Computed values

Nb₃Au₂ [No. 139] / DFT (PBEsol) / resistivity at 300 K: 25.5 μΩ cm
Y2PtCuAl4 [Amm2] / DFT (PBEsol) / resistivity at 300 K: 23.9 μΩ cm
Au4CuSn [Cmmm] / DFT (PBEsol) (remark: doubtful) / resistivity at 300 K: 11.2 μΩ cm
Mg₃Si₂ [No. 127] / r2SCAN meta-GGA / resistivity at 300 K: 11.4 μΩ cm